DFT results

- KCuH3 (I4/mmm, No. 139): DFT-r2SCAN C44 25.98 GPa, polycrystalline shear modulus in the Voigt-Reuss-Hill approximation 10.30 GPa, E_Hill 26.65 GPa, polycrystalline Poisson's ratio ν (Hill average) 0.293, longitudinal acoustic velocity (polycrystalline average) 3.446 km/s, transverse acoustic velocity vT in polycrystalline form 1.863 km/s
- HfRuGe (Ima2): PET-OMat-S (machine-learned potential) softest optical mode frequency at q = 0 (negative if unstable) 11.36 cm^-1